Simulation summary

Formula; Symmetry; System; experimental value; Functional; Remark; Result
ZnSiN2; P3m1, #156; -; ZnSiN2 (Pna21): refractive index = 2.205 (film, at 676.4 nm, along c, TE max guided mode, assumed to be n_z); DFT-PBE; doubtful; "average high-frequency dielectric constant 5.999; n_avg (long-wavelength limit, mean over directions) 2.449"
Zn3S2Se; P3m1, #156; +2.4% (11-20) biaxial strain; -; DFT-PBE; doubtful; "average high-frequency dielectric constant 6.491; n_avg (long-wavelength limit, mean over directions) 2.548"
SbBr3; C2/m, #12; -; -; PBE+D3(BJ); -; average high-frequency dielectric constant 5.247
marcasite-type OsP2; Pnnm, #58; uniaxially strained by +2% along [100], zero transverse strain; -; DFT-PBEsol; doubtful; "average high-frequency dielectric constant 18.25; n_avg (long-wavelength limit, mean over directions) 4.272"
BaCdAsF; P4/nmm; +3% uniaxial strain along [001]; -; DFT-PBEsol; doubtful; "average high-frequency dielectric constant 8.582; n_avg (long-wavelength limit, mean over directions) 2.929"
CsPbCl2Br; P4/mmm, #123; -; -; DFT-PBEsol; doubtful; "average high-frequency dielectric constant 3.921; n_avg (long-wavelength limit, mean over directions) 1.980"
SnO2; P63mc; +3% biaxial strain in the (0001) plane; unstrained SnO2 (rutile, P42/mnm): electronic permittivity = 3.92 (low temperature); PBE+D3(BJ); doubtful; average high-frequency dielectric constant 4.901
zinc-blende ZnS; F-43m; -; "electronic permittivity = 5.07 (zincblende), refractive index = 2.37 (zincblende, average index); ZnS (wurtzite, P63mc): size of the birefringence = 0.004 (single crystal, at 1400 nm)"; DFT-PBE; -; "average high-frequency dielectric constant 5.926; n_avg (long-wavelength limit, mean over directions) 2.434; n_e − n_o 0.000"
hexagonal La2O3; -; -4.5% (11-20) biaxial strain; unstrained La2O3 (P-3m1): electronic permittivity = 4 (from refractive index squared), refractive index = 2.03 (at 589 nm, only one index listed); DFT (r2SCAN); -; "average high-frequency dielectric constant 4.600; n_avg (long-wavelength limit, mean over directions) 2.145"
ZrS2; P42/nmc, #137; -; ZrS2 (P-3m1): electronic permittivity = 9.23 (in the basal plane, infrared reflectivity), refractive index = 3.14 (at 589 nm, middle principal value); DFT (LDA); doubtful; "average high-frequency dielectric constant 15.91; n_avg (long-wavelength limit, mean over directions) 3.989"
KBiTe2; R-3m, #166; -; -; DFT-PBE; doubtful; "average high-frequency dielectric constant 11.51; n_avg (long-wavelength limit, mean over directions) 3.393"
Ba2ZrSnO6; Fm-3m, #225; -; -; DFT-PBEsol; -; "average high-frequency dielectric constant 4.681; n_avg (long-wavelength limit, mean over directions) 2.164; n_e − n_o 0.000"